First-principles data

crystal & space group & method & result & experiment \\
\hline
orthorhombic Ca$_{2}$Mg(CO$_{3}$)$_{3}$ & P2$_{1}$2$_{1}$2$_{1}$ & DFT-r2SCAN & crystallographic density D$_{x}$ 2.61 g/cm3; decomposition energy ΔE$_{d}$ (compound minus competing phases) 35 meV per atom; E$_{coh}$ 5.95 eV/atom & - \\
tetragonal Ta$_{4}$IrSi$_{3}$ (tantalum iridium silicide) & I4/mcm & DFT-PBEsol & crystallographic density D$_{x}$ 13.71 g/cm3; decomposition energy ΔE$_{d}$ (compound minus competing phases) 78 meV per atom; density of states at the Fermi level 0.57 per eV per atom & - \\
rhombohedral Ti$_{6}$Ge$_{2}$N$_{9}$ & R$\bar{3}$m & DFT-r2SCAN & crystallographic density D$_{x}$ 5.30 g/cm3; E$_{coh}$ 6.04 eV/atom; density of states at the Fermi level 0.271 per eV per atom & - \\
Hg2ReO5 & P-1 & DFT-r2SCAN & crystallographic density D$_{x}$ 7.20 g/cm3; decomposition energy ΔE$_{d}$ (compound minus competing phases) 18 meV per atom; E$_{coh}$ 4.00 eV/atom & - \\
tetragonal BaY$_{2}$ZnTe$_{5}$ (barium yttrium zinc telluride) & I4/mcm & DFT-r2SCAN & crystallographic density D$_{x}$ 5.98 g/cm3; decomposition energy ΔE$_{d}$ (compound minus competing phases) 148 meV per atom; E$_{coh}$ 3.99 eV/atom & - \\
monoclinic Tl$_{4}$TiSnO$_{6}$ (thallium titanium tin oxide) & P2$_{1}$/m & r2SCAN+U & crystallographic density D$_{x}$ 8.88 g/cm3; decomposition energy ΔE$_{d}$ (compound minus competing phases) 71 meV per atom & - \\
Y4InS3 & Pm-3m & DFT-r2SCAN & crystallographic density D$_{x}$ 5.00 g/cm3; decomposition energy ΔE$_{d}$ (compound minus competing phases) 75 meV per atom; E$_{coh}$ 5.25 eV/atom; density of states at the Fermi level 0.26 per eV per atom & - \\
cubic intermetallic NiRuAl$_{2}$ & Fm$\bar{3}$m & DFT-r2SCAN & crystallographic density D$_{x}$ 7.11 g/cm3; decomposition energy ΔE$_{d}$ (compound minus competing phases) 45 meV per atom; E$_{coh}$ 5.27 eV/atom; density of states at the Fermi level 0.40 per eV per atom & - \\
tetragonal Y$_{2}$SbTe$_{3}$ & P$\bar{4}$m2 & r2SCAN+rVV10 & crystallographic density D$_{x}$ 6.65 g/cm3; decomposition energy ΔE$_{d}$ (compound minus competing phases) 55 meV per atom; E$_{coh}$ 4.52 eV/atom & - \\
Ga2Al4S9 & Cc & DFT-r2SCAN & crystallographic density D$_{x}$ 2.71 g/cm3; decomposition energy ΔE$_{d}$ (compound minus competing phases) 6 meV per atom; E$_{coh}$ 4.21 eV/atom & - \\
monoclinic Be$_{3}$SiO$_{5}$ & P2$_{1}$ & DFT-r2SCAN & crystallographic density D$_{x}$ 3.02 g/cm3; decomposition energy ΔE$_{d}$ (compound minus competing phases) 71 meV per atom; E$_{coh}$ 6.27 eV/atom & - \\
monoclinic Pb$_{4}$Fe$_{2}$Cr$_{3}$Sb$_{3}$O$_{16}$ & Cm & r2SCAN+U & crystallographic density D$_{x}$ 6.80 g/cm3; decomposition energy ΔE$_{d}$ (compound minus competing phases) 129 meV per atom & - \\
orthorhombic La$_{3}$GaO$_{6}$ (lanthanum gallium oxide) & Cmc2$_{1}$ & DFT-r2SCAN & crystallographic density D$_{x}$ 6.12 g/cm3; decomposition energy ΔE$_{d}$ (compound minus competing phases) -6 meV per atom; E$_{coh}$ 6.51 eV/atom & - \\
rhombohedral CoSc$_{3}$O$_{6}$ (cobalt scandium oxide) & R$\bar{3}$ & r2SCAN+rVV10 & crystallographic density D$_{x}$ 4.42 g/cm3; decomposition energy ΔE$_{d}$ (compound minus competing phases) 23 meV per atom; E$_{coh}$ 6.73 eV/atom & - \\
monoclinic MgPtO$_{3}$ (magnesium platinum oxide) & P2$_{1}$/c & DFT-r2SCAN & crystallographic density D$_{x}$ 8.62 g/cm3; decomposition energy ΔE$_{d}$ (compound minus competing phases) 48 meV per atom; E$_{coh}$ 4.73 eV/atom & - \\
cubic AgTe$_{3}$ (silver telluride) & Im$\bar{3}$m & r2SCAN+rVV10 & crystallographic density D$_{x}$ 7.27 g/cm3; decomposition energy ΔE$_{d}$ (compound minus competing phases) 11 meV per atom; E$_{coh}$ 2.69 eV/atom; density of states at the Fermi level 0.61 per eV per atom & - \\
trigonal Li$_{5}$Cu$_{2}$Ge$_{2}$ (lithium copper germanide) & P$\bar{3}$m1 & DFT-r2SCAN & crystallographic density D$_{x}$ 4.11 g/cm3; decomposition energy ΔE$_{d}$ (compound minus competing phases) -5 meV per atom; E$_{coh}$ 2.92 eV/atom; density of states at the Fermi level 0.13 per eV per atom & - \\
hexagonal Ag$_{2}$TiO$_{3}$ (silver titanium oxide) & P6$_{3}$ & r2SCAN+U & crystallographic density D$_{x}$ 6.50 g/cm3; decomposition energy ΔE$_{d}$ (compound minus competing phases) -9 meV per atom & - \\
GeTe & P63mc & r2SCAN+rVV10 & crystallographic density D$_{x}$ 4.45 g/cm3; decomposition energy ΔE$_{d}$ (compound minus competing phases) 156 meV per atom; E$_{coh}$ 3.18 eV/atom & GeTe (R3m): cohesive energy = 589 kJ/mol (heats of formation); GeTe (rhombohedral, R3m): density = 6.19 g/cm³ \\
monoclinic K$_{2}$Cu$_{2}$(SeO$_{3}$)$_{3}$ & P2$_{1}$/c & r2SCAN+U & crystallographic density D$_{x}$ 4.24 g/cm3; decomposition energy ΔE$_{d}$ (compound minus competing phases) 10 meV per atom & - \\
orthorhombic HgBe$_{2}$Te$_{3}$ (mercury beryllium telluride) & Imm2 & DFT-r2SCAN & crystallographic density D$_{x}$ 6.35 g/cm3; decomposition energy ΔE$_{d}$ (compound minus competing phases) 29 meV per atom; E$_{coh}$ 2.83 eV/atom & - \\
trigonal AgGeSbSe$_{3}$ & P3$_{1}$ & DFT-r2SCAN & crystallographic density D$_{x}$ 5.82 g/cm3; E$_{coh}$ 3.03 eV/atom & - \\
rhombohedral Co$_{3}$AlO$_{6}$ (cobalt aluminum oxide) & R$\bar{3}$ & DFT-r2SCAN & crystallographic density D$_{x}$ 5.88 g/cm3; decomposition energy ΔE$_{d}$ (compound minus competing phases) 25 meV per atom; E$_{coh}$ 5.28 eV/atom & - \\
rhombohedral Ga$_{4}$Te$_{5}$ (gallium telluride) & R32 & r2SCAN+rVV10 & crystallographic density D$_{x}$ 5.62 g/cm3; decomposition energy ΔE$_{d}$ (compound minus competing phases) 65 meV per atom; E$_{coh}$ 3.07 eV/atom & - \\